DFT results

## layered hexagonal ZnO alloyed with Cd (8.33% of the cation sublattice), flat layers imposed, wz (0001) in-plane lattice, ε_∥ = +3%, 1 SQS, Zn44Cd4O48
PBEsol results
remark: not checked against measurements
energy relative to the wurtzite film: 114.7 meV per formula unit